First-principles data

cobalt aluminide in Pm-3m, under uniaxial compression along [111], all other stress components relaxed; DFT-r2SCAN (remark: past the first instability in r2SCAN); compressive load per unit instantaneous area at 18% axial shortening: 152.9 GPa; compressive load per unit instantaneous area at 20% axial shortening: 184.4 GPa; compressive load per unit instantaneous area at 22% axial shortening: 220.0 GPa; compressive load per unit instantaneous area at 24% axial shortening: 258.9 GPa; compressive load per unit instantaneous area at 26% axial shortening: 302.3 GPa; compressive load per unit instantaneous area at 28% axial shortening: 352.8 GPa